Calculated properties

According to r²SCAN+rVV10, Ba3Se8V2 (space group R-3m) has a barium 5p occupation number per atom of 6.0, an occupied Ba 5p band centre relative to the VBM of -13.05 eV, a vanadium 3d occupation number per atom of 3.8, an occupied V 3d band centre relative to the VBM of -2.50 eV, a selenium 4p occupation number per atom of 4.8 and an occupied Se 4p band centre relative to the VBM of -2.23 eV.